Calculated properties

B2Ba2NiO6 (space group C2/m, monoclinic) by SevenNet-l3i5 (machine-learned potential) -> lowest ω_opt(Γ) (< 0 if imaginary) 74.22 cm^-1
CHfNZr (space group I-4m2, tetragonal), phosphorus dopant on a carbon site (P(C)), 1/8 substitution by optB88-vdW (remark: doubtful: it includes the strain energy of another functional's geometry) -> ΔE_sub 1.50 eV
Rh5Ge3, (100) film, about 14 Å thick, with Au for the outermost Rh by r²SCAN-L -> work function 4.53 eV
CdHg2Te3(010) (space group Cc, monoclinic), 13.8 Å slab by Stillinger-Weber (force field) -> specific surface energy 0.51 J/m²
MgPdRhZn(110) (space group F-43m, cubic), 8.6 Å slab by r²SCAN -> specific surface energy 1.57 J/m²
tetragonal InTe (space group I4/mcm), Si substituting for In (4-fold site), 25% Si by HSE06 -> calculated energy of the lowest unoccupied state relative to the highest occupied state 0.000 eV
Ag3Au2(100) (space group Fdd2, orthorhombic), 9.7 Å slab by r²SCAN+SOC (remark: doubtful) -> density of states within about 0.2 eV of the Fermi energy 0.248 states/eV per atom
F2NiS6 (space group C2/m, monoclinic), 2D sheet, thickness 1 layer by rVV10 (remark: not the ground state) -> largest on-site spin moment 1.533 μB
AgErO8W2 (space group C2/m, monoclinic) by r²SCAN (remark: doubtful: the cell isn't fully relaxed) -> largest on-site spin moment 2.919 μB
Ga5InN6(100) (space group C2, monoclinic), 9.7 Å slab by TASK -> ionization potential (IP) 5.77 eV
Hf2N2Zr(11-20) (space group R3m, rhombohedral), 8.0 Å slab by r²SCAN -> calculated energy gap 0.00 eV
Cu2GePd6(10-10) (space group P-62m, hexagonal), 6.3 Å slab by HSE03 -> density of states within about 0.2 eV of the Fermi energy 0.289 states/eV per atom